{"formula": "Aurivillius-phase Nb₂Bi₂SrO₉", "sg": "Cmc2₁", "case": "H in an interstitial position, at the defect's most favorable μ limit", "xc": "r2SCAN with HSE06 band edges", "formation energy (charge +1, Fermi level at VBM) [eV]": -2.07, "formation energy (charge 0, Fermi level at VBM) [eV]": 1.32}
{"formula": "6H-ZnS", "sg": "P6₃mc", "case": "H in an interstitial position, at the defect's most favorable μ limit", "xc": "r2SCAN with HSE06 band edges", "formation energy (charge +1, Fermi level at VBM) [eV]": 0.37, "formation energy (charge -1, Fermi level at VBM) [eV]": 4.68}